crystal	symmetry	case	functional	remark	result	expt.
GaNbO$_4$	I$\bar{4}$m2	-	TASK	doubtful	electron effective mass 0.60 m_e	-
SnPbGe$_3$Si$_3$	Pm	+1% biaxial strain in the (001) plane	PBEsol	-	average DOS within approximately ±0.2 eV of the Fermi level 0.070 states/eV per atom; E$_{strain}$ 1.927 meV/atom; average in-plane normal stress (+ tensile, − compressive) 1.245 GPa	-
rhombohedral graphite (C)	R-3m	-	r2SCAN+rVV10	without LO-TO splitting	highest-frequency Γ mode without LO–TO splitting 1588 1/cm	C (diamond, Fd-3m): highest zone-centre phonon = 1332 cm⁻¹ (single crystal, Raman)
MgZrCuZn	F-43m	-	PBEsol	-	elastic stiffness constant C$_{44}$ 73.67 GPa; isotropic Poisson ratio (VRH) 0.277; v$_L$ (polycrystal) 5.277 km s⁻¹; aggregate shear-wave velocity V$_S$ 2.929 km s⁻¹; Debye temperature derived from elastic moduli 382.8 K	-